isolated ZrO2(111) slab of 5 cation planes built from the cubic P-43m phase, at -6% biaxial strain, bare, held to its symmetry | r²SCAN on r²SCAN+rVV10 geometries (remark: not checked against measurements) | energy of the equally strained crystal that it was cut from relative to the bulk monoclinic (P21/c) phase without strain 291.6 meV per cation
a free-standing (110) film of 8 cation layers cut from polar orthorhombic (Pca21) Hf0.5Zr0.5O2, polar axis c, Hf and Zr in alternate planes, at -3% biaxial strain, bare | r²SCAN on r²SCAN+rVV10 geometries (remark: not checked against measurements) | energy of the equally strained crystal that it was cut from relative to the bulk monoclinic (P21/c) phase without strain 157.2 meV per cation
freestanding (112)-oriented tetragonal HfO2 (P42/nmc) thin film with a thickness of 8 cation layers, indexed with a = 3.6 Å, b = 3.6 Å, c = 5.2 Å, clean slab biaxially strained by -3% | LDA on r²SCAN+rVV10 geometries (remark: not checked against measurements) | energy of the equally strained crystal that it was cut from relative to the bulk monoclinic (P21/c) phase without strain 150.3 meV per cation